First-principles data

compound & space group & theory & mean atomic volume [Å3/atom] \\
\hline
YAu3P & P4mm, #99 & DFT (r2SCAN) & 19.6 \\